Computed values

PET-MAD-S 1.6 (machine-learned potential) run on hcp Mg [#194], (10-10) surface, film thickness 5.5 Å finished: surface energy = 0.69 J/m2 [observed: Mg (P63/mmc): mean surface energy 0.79 J/m²]